| Formula | Space group | Case | lab value | Theory | Remark | Specific surface energy [J m⁻²] |
|---|---|---|---|---|---|---|
| (100) Ni4Ta3 surface | I4/mmm, no. 139 | film thickness 4.7 Å | - | HSE06 | doubtful: it includes the strain energy of another functional's geometry | 3.2 |
| (110) trinickel boride surface | I-4, no. 82 | film thickness 11.8 Å | - | HSE06 | doubtful: it includes the strain energy of another functional's geometry | 2.0 |
| (100) NiCuSrP2 surface | I-4m2, no. 119 | film thickness 8.0 Å | - | HSEsol | doubtful: it includes the strain energy of another functional's geometry | 1.2 |
| Zr2FeSi2 | C2/m | (010) surface, 5.8 Å film | - | SevenNet-0 (machine-learned potential) | - | 2.2 |
| (110) Zn4PdPt surface | C2/m, no. 12 | film thickness 13.4 Å | - | r2SCAN+SOC | doubtful: it includes the strain energy of another functional's geometry | 1.3 |
| (10-10) Zn3CuAu2Sc3 surface | P-62m, no. 189 | film thickness 6.1 Å | - | vdW-DF | doubtful: it includes the strain energy of another functional's geometry | 1.6 |
| TaFePt2 | I4/mmm | (100) surface, 3.8 Å film | - | MACE-MPA-0 (machine-learned potential) | - | 2.3 |
| (100) zinc metatitanate surface | P-1, no. 2 | film thickness 9.9 Å | - | HSE06 | - | 0.5 |
| (111) δ-titanium dihydride surface | Fm-3m, no. 225 | film thickness 15.2 Å | - | r2SCAN | - | 1.3 |
| (100) Zn2Ir2B surface | P4/mbm, no. 127 | film thickness 11.3 Å | - | r2SCAN | - | 2.5 |
| TiSnS2Se2 | Imm2 | (110) surface, 5.1 Å film | - | optB88-vdW | doubtful: it includes the strain energy of another functional's geometry | 0.4 |
| Sc2O | I41/amd | (001) surface, 12.0 Å film | - | MACE-MPA-0 (machine-learned potential) | - | 1.1 |
| (100) NiCo2W surface | I4/mmm, no. 139 | film thickness 5.4 Å | - | PET-OMat-S (machine-learned potential) | - | 3.0 |
| (101) CuAu4 surface | I4/mmm, no. 139 | film thickness 5.7 Å | Cu0.2Au0.8 (alloy): mean surface energy = 1.14 J/m² (1123 K) | r2SCAN | - | 0.9 |
| SrRhZn | Pnma | (110) surface, 7.7 Å film | - | HSEsol+SOC | doubtful: it includes the strain energy of another functional's geometry | 1.0 |
| Ir2CoAl | P3m1 | (11-20) surface, 4.1 Å film | - | HSE06 | doubtful: it includes the strain energy of another functional's geometry | 2.3 |